DD-r²SCAN run on 4H-SiC (space group P63mc), Pt on Si's site, in its lowest form at each charge (remark: the spin is unsure; not checked against measurements) finished: (0/1-) CTL above the VBM = 1.87 eV, pressure coefficient of the (0/-1) transition level relative to the valence band maximum = 6 meV/GPa, pressure coefficient of EC − ε(0/-1) = -3 meV/GPa
r²SCAN with HSE06 band edges + a polaron self-interaction correction run on baddeleyite-type hafnium(IV) oxide, interstitial Mg atom (remark: the carriers may be the host's own; a lower state may be missing; the host's gap may be too narrow; the carriers probably lie mostly on the host's atoms) finished: (2+/1+) CTL above the VBM = 4.81 eV, (2+/1+) CTL below the CBM = 0.87 eV
DD-RSH-CAM run on t-zirconium(IV) oxide, interstitial Cr atom (remark: a lower state may be missing; less sure for a partly filled d or f shell; this method missed its lab check) finished: (4+/3+) CTL above the VBM = 1.90 eV, (4+/3+) CTL below the CBM = 4.77 eV, (3+/2+) CTL above the VBM = 4.88 eV, (3+/2+) CTL below the CBM = 1.79 eV, (2+/1+) CTL above the VBM = 5.33 eV, (2+/1+) CTL below the CBM = 1.34 eV
dielectric-dependent range-separated hybrid r²SCAN run on Ga on Mo's site in free-standing monolayer 2H-MoS2 (remark: such values missed their lab check) finished: (1-/2-) CTL above the VBM = 2.50 eV, (1-/2-) CTL below the CBM = 0.26 eV, position of the -1/-2 defect transition level relative to E_vac = -4.16 eV
r²SCAN+rVV10 run on substitutional defect Au_W in an unsupported 2H-WS2 sheet one monolayer thick (remark: such values missed their lab check) finished: (1+/0) CTL above the VBM = 0.40 eV, (1+/0) CTL below the CBM = 1.58 eV, position of the +1/0 defect transition level relative to E_vac = -5.56 eV, (0/1-) CTL above the VBM = 1.37 eV, (0/1-) CTL below the CBM = 0.60 eV, position of the 0/-1 defect transition level relative to E_vac = -4.58 eV
rev-vdW-DF2 run on H on N's site in free-standing monolayer h-BN (remark: such values missed their lab check) finished: (2+/1+) CTL above the VBM = -1.16 eV, position of the +2/+1 defect transition level relative to E_vac = -7.13 eV, (1+/0) CTL above the VBM = -0.47 eV, position of the +1/0 defect transition level relative to E_vac = -6.45 eV, (0/1-) CTL above the VBM = 4.53 eV, position of the 0/-1 defect transition level relative to E_vac = -1.45 eV
G0W0@r²SCAN + r²SCAN relaxation energies run on sinoite (disilicon dinitride oxide), Ag replacing Si (remark: less sure for a partly filled d or f shell; the host's gap may be too narrow; a doubtful quasiparticle; not converged with the cell's size; not checked against measurements) finished: (0/1-) CTL above the VBM = 2.35 eV
r²SCAN+rVV10 run on Mn_W–V_Se complex in free-standing monolayer 2H-WSe2 (remark: such values missed their lab check) finished: (1-/2-) CTL above the VBM = 2.19 eV, (1-/2-) CTL below the CBM = -0.49 eV, position of the -1/-2 defect transition level relative to E_vac = -3.15 eV
G0W0@r²SCAN + r²SCAN relaxation energies run on ordered Hf0.5Zr0.5O2 (space group #4), Na replacing Hf, ordered alloy (remark: the host's gap may be too narrow; the carriers probably lie mostly on the host's atoms; a doubtful quasiparticle; not converged with the cell's size; not checked against measurements) finished: (0/1-) CTL above the VBM = 0.56 eV
HSE06 run on α-quartz silicon(IV) oxide (space group #154), Sc replacing Si, total magnetic moment 2 μB for q = +1 and 1 μB for q = 0, metastable configuration at q = +1 (remark: the same atoms are lower as another defect) finished: (1+/0) CTL above the VBM = 0.39 eV, (1+/0) CTL below the CBM = 7.44 eV
rev-vdW-DF2 run on isolated hydrogen adatom on an unsupported 2H-MoTe2 monolayer (remark: the same atoms are lower as another defect; such values missed their lab check) finished: (1+/0) CTL above the VBM = 0.69 eV, (1+/0) CTL below the CBM = 0.42 eV, position of the +1/0 defect transition level relative to E_vac = -4.39 eV, (0/1-) CTL above the VBM = 1.02 eV, (0/1-) CTL below the CBM = 0.09 eV, position of the 0/-1 defect transition level relative to E_vac = -4.06 eV
r²SCAN with HSE06 band edges run on corundum (aluminum(III) oxide), S replacing O (remark: the host's gap may be too narrow) finished: (2+/1+) CTL above the VBM = 1.66 eV, (2+/1+) CTL below the CBM = 6.45 eV, (1+/0) CTL above the VBM = 1.99 eV, (1+/0) CTL below the CBM = 6.12 eV
DD-RSH-CAM + a hydrogenic model with r²SCAN's band mass run on alpha-gallium mononitride, P replacing Ga finished: (2+/1+) CTL above the VBM = 3.52 eV, (2+/1+) CTL below the CBM = 0.11 eV, (1+/0) CTL above the VBM = 3.61 eV, (1+/0) CTL below the CBM = 0.03 eV
HSE06 run on B-Nb2O5 (space group C2/c), Mg on Nb's site (remark: a charge may not be stable; the host's gap is unsure) finished: (1-/2-) CTL above the VBM = 1.29 eV, (1-/2-) CTL below the CBM = 2.88 eV, (2-/3-) CTL above the VBM = 1.44 eV, (2-/3-) CTL below the CBM = 2.73 eV
r²SCAN+rVV10 + SOC run on Se on Sn's site in free-standing monolayer SnSe (puckered) (remark: the same atoms are lower as another defect; one charge is never the lowest in HSE06 (negative U); such values missed their lab check) finished: (1+/0) CTL above the VBM = -0.11 eV, (1+/0) CTL below the CBM = 1.41 eV, position of the +1/0 defect transition level relative to E_vac = -4.75 eV
DD-RSH-CAM run on cubic SrTiO3 (space group Pm-3m), Mg on Sr's site (remark: the carriers may be the host's own; a charge may not be stable) finished: (2+/0) CTL above the VBM = 1.27 eV, (2+/0) CTL below the CBM = 2.99 eV